DFT-PBEsol run on NiAs-type CuSn, nickel incorporated on the tin sublattice (Ni_Sn), 1 in 16 finished: D(E) averaged from about 0.4 eV below to about 0.4 eV above E_F = 0.386 states/eV per atom
DFT-PBEsol run on SnZn4Au3Ca2 (#21), indium incorporated on the gold sublattice (In_Au) (8-fold site), 1 in 9 finished: D(E) averaged from about 0.4 eV below to about 0.4 eV above E_F = 0.407 states/eV per atom
DFT (r2SCAN) run on AlPtCoTi (#119), neutral titanium-on-aluminum antisite defect (Ti_Al), 32-atom cell finished: mean radial shift ⟨Δr⟩ of the defect's first neighbours (negative if inward) = 0.019 Å, largest host-atom relaxation distance = 0.042 Å
DFT (r2SCAN) run on Al6GaInCo8 (#69) finished: cell volume per atom = 11.7 A^3/atom